DFT results

According to optB88-vdW//rev-vdW-DF2, Mo(cyclo[C(CH2)CHCHCHCHCH])(PhMe) adsorbed on Mo(110) precovered with 9.1 O per nm² (1.75 nm² cell) (remark: the same calculation in rev-vdW-DF2 missed its lab check on clean surfaces) has a formation energy E_f with respect to solid molybdenum and gaseous CH4 and H2 of 12.53 eV.